DFT results

1. an O vacancy near the interface of amorphous ZrO2 on amorphous SiO2, 0.6 Å into the amorphous ZrO2 from interface 2, at a site bonded to 1 Si + 2 Zr: HSE06 (remark: one site in one model; shallow levels aren't counted; the defect moves or rebonds away from this site; includes a wider rearrangement of the stack; a lower structure may be missing) stable charge state at the VBM of amorphous ZrO2 2 e, defect charge state with the Fermi level at the conduction band edge of amorphous ZrO2 -2 e